Simulation summary

Ta3Mn (P4/mmm) / r2SCAN / ω_p: 6.12 eV / rms band velocity at the Fermi level: 6.15 ×10⁵ m/s / figure of merit ρ_0λ: 8.41 ×10⁻¹⁶ Ω m² / lowest plasma frequency ω_p: 4.72 eV / maximum plasma frequency: 6.71 eV / product of resistivity and electron mean free path along the most favourable axis: 7.14 ×10⁻¹⁶ Ω m²